First-principles data

Li3Pt2As (#141) was studied in DFT (r2SCAN), where its density of electronic states at ε_F equals 0.24 per eV per atom.
BaGa (#2) was studied in DFT (r2SCAN), where its single-crystal elastic constant C24 equals -0.3 GPa, its single-crystal elastic constant C25 equals 0.0 GPa, its single-crystal elastic constant C26 equals 1.7 GPa, its single-crystal elastic constant C34 equals -2.0 GPa, its single-crystal elastic constant C35 equals 0.9 GPa and its single-crystal elastic constant C36 equals 1.3 GPa.
Within DFT (r2SCAN), Ag6Au2Ga (#12) is found to have an electric field gradient V_zz at Ga of 3.97 ×10²¹ V/m², an asymmetry parameter η of the Ga EFG tensor of 1, a modulus of the gallium nuclear quadrupole coupling e²Qq/h of 16.4 MHz and a position of the highest-frequency peak in the gallium NQR spectrum of 9.47 MHz.
GaSbI (#12) was studied in r2SCAN+rVV10, where its formation energy per atom equals -0.23 eV per atom.